According to rev-vdW-DF2, Ru(C2H4)Cp(CO)2 adsorbed on Ru(0001) has a shortest bond from adsorbate Ru to surface Ru of 2.57 Å, a shortest interfacial C–Ru bond, adsorbate C to surface Ru of 2.04 Å, a longest ruthenium-carbon bond length in the adsorbate of 2.41 Å, a maximum C–C bond distance in the adsorbate of 1.49 Å, an intra-adsorbate Ru–H bond length of 1.92 Å and an intra-adsorbate C–H bond length of 1.16 Å.